Simulation summary

Formula	Case	Method	Remark	Most stable defect charge state with the Fermi energy at the valence-band maximum of Si0.5Ge0.5 [e]	Stable charge state at the CBM of Si0.5Ge0.5 [e]
F at a regular Si–Si bond near the interface of SiO2 on relaxed (unstrained) Si0.5Ge0.5(001)	in the Si0.5Ge0.5, 0.7 Å away from interface 2	HISS	one site in one model; shallow levels aren't counted; the passivant doesn't stay bonded at the defect	1	-1